Simulation summary

Q: What does HSE06+D3(BJ) give for a sheet of SnH2F2 (space group P21) (1 layer)?
A: The electron affinity is 1.40 eV.

Q: What does r2SCAN+rVV10 give for the (110) surface of Cs2NaFeCl6 double perovskite (space group Fm-3m) (7.3 Å film)?
A: The electron affinity is 5.00 eV.

Q: What does r2SCAN give for a substitutional Te impurity at the Cl site (TeCl) in a sheet of Sn2MnO2Cl2 (1 out of 10) (remark: not the ground state)?
A: The electron affinity is 4.95 eV.

Task: estimate the HISS+SOC result for a (010)-oriented AlGa3N2As2 surface (space group No. 8) (d_slab = 8.9 Å) (remark: doubtful: this k-mesh is coarse for a metal).
Answer: electron affinity 3.94 eV

Q: What does r2SCAN give for a (100)-oriented ordered Sr0.8Ca0.2S surface (space group No. 139) (d_slab = 8.4 Å)?
A: The electron affinity is 1.64 eV.

Task: estimate the HSE06 result for a (110)-oriented ordered Mg0.5Hg0.5Se surface (space group No. 122) (d_slab = 4.2 Å).
Answer: electron affinity 3.59 eV

Task: estimate the optB86b-vdW result for a (110)-oriented In2KClBr2 surface (space group No. 139) (d_slab = 12.9 Å).
Answer: electron affinity 2.61 eV

Q: What does vdW-DF2 give for a neutral vacant Se site (VSe) (site 3 of 3) in a sheet of Ga2In2Se3Te (supercell size: 32 atoms) (remark: doubtful)?
A: The electron affinity is 4.81 eV.

Task: estimate the LDA result for a (100)-oriented ordered PbSe0.8Te0.2 surface (space group No. 139) (d_slab = 8.7 Å).
Answer: electron affinity 4.11 eV

Task: estimate the PBEsol result for the (11-20) surface of InGaO2 (space group R-3m) (6.0 Å film).
Answer: electron affinity 4.48 eV

Q: What does r2SCAN give for the (100) surface of GaAl4P2As3 (space group Imm2) (5.9 Å film)?
A: The electron affinity is 4.99 eV.

Task: estimate the r2SCAN result for the (10-11) surface of Na3Bi (space group P-3c1) (10.3 Å film).
Answer: electron affinity 3.01 eV

Q: What does HSE06 give for a (11-20)-oriented cadmium cyanamide surface (space group No. 166) (d_slab = 15.9 Å)?
A: The electron affinity is 2.22 eV.

Task: estimate the mTASK result for the (11-20) surface of In2Al2NP3 (space group P3m1) (3.8 Å film).
Answer: electron affinity 2.44 eV

Q: What does r2SCAN give for a (10-10) surface slab of RhNaRb2Br6 (~13 Å thick, indexed on the ordered crystal's axes, outermost Rb replaced by K)?
A: The electron affinity is 3.89 eV.

Task: estimate the HSE06 result for the (010) surface of EuH2 (space group Pnma) (7.3 Å film).
Answer: electron affinity 1.12 eV